MS-PBEl gives tetragonal Cs<sub>2</sub>SnCl<sub>4</sub>Br<sub>2</sub> (I4/mmm) an enthalpy of formation of -1.47 eV per atom.
DFT (LDA) predicts that tetragonal LiScS<sub>2</sub> (I4<sub>1</sub>/amd) has an enthalpy of formation of -1.93 eV per atom.
GAM predicts that trigonal Nb<sub>2</sub>SnSSe<sub>5</sub> (P3m1) (remark: doubtful: it includes the strain energy of another functional's geometry) has an enthalpy of formation of -0.23 eV per atom.
DFT-r2SCAN gives monoclinic Ta<sub>2</sub>NbCN<sub>2</sub> (Cm) an enthalpy of formation of -1.01 eV per atom.